First-principles data

Crystal & Symmetry & Theory & Result \\
\hline
ZrGeSb & P4/nmm & r²SCAN+D4 & maximum plasma frequency over all directions 5.24 eV; product of bulk resistivity and electron mean free path 18.7 10⁻¹⁶ Ω m²; best-axis resistivity scaling figure of merit ρ$_0$ × λ 13.8 10⁻¹⁶ Ω m²; ρ × λ (worst-case axis) 62.9 10⁻¹⁶ Ω m² \\
NdW$_6$S$_8$ & R$\bar{3}$ & r²SCAN+rVV10 & maximum plasma frequency over all directions 2.35 eV; difference between the maximum and minimum plasma frequencies 1.27 eV \\